{"formula": "Ru2AgCu5", "sg": "P3m1", "xc": "r2SCAN", "lattice constant a [Å]": 2.631, "lattice constant c [Å]": 17.29, "theoretical density [g/cc]": 10.06, "mean nearest-neighbor separation [Å]": 2.567, "shortest Ru–neighbor distance in the first coordination shell [Å]": 2.624, "first-shell Ru bond distance (max.) [Å]": 2.915}
{"formula": "Ru2CoNiSi4", "sg": "Cmmm", "case": "+1.5% biaxial strain in the (010) plane, other dimensions held", "xc": "PBEsol", "remark": "doubtful: the average over energy may be far from the value at the Fermi level itself, and can even change the other way", "N(E) within ~0.2 eV of EF [states/eV per atom]": 0.679}
{"formula": "Sr2NiO3Cl", "sg": "P4/nmm", "xc": "PET-OMat-S (machine-learned potential)", "mean atomic volume [Å3/atom]": 16.0}
{"formula": "C16H11ClO", "sg": "P1", "case": "biaxial ε∥ = +0.5%, (001) plane", "xc": "r2SCAN+D3(BJ)", "hole effective mass (harmonic mean over directions) [m_0]": 2.676, "ΔE vs. the undeformed cell [meV/atom]": 0.026, "direction-averaged in-plane stress σip (positive for tension) [GPa]": 0.102}
{"formula": "Cs2NaCrF6", "sg": "Fm-3m", "xc": "r2SCAN+SOC", "largest atomic spin magnetic moment [μ_B]": 2.840, "maximum magnitude of the site-projected orbital moment [μ_B]": 0.025}
{"formula": "Pt2RhAl3", "sg": "P4/mmm", "xc": "HSE06", "calculated band gap Eg [eV]": 0.00}
{"formula": "V2PdCuS4", "sg": "P312", "xc": "r2SCAN", "N(E) within ~0.4 eV of EF [states/eV per atom]": 0.492}
{"formula": "AgAlSiTe2Se2", "sg": "P1", "xc": "WC", "remark": "doubtful: it includes the strain energy of another functional's geometry", "ΔE relative to the C2 ordered structure (100% unlike pairs) [meV/atom]": 14.26}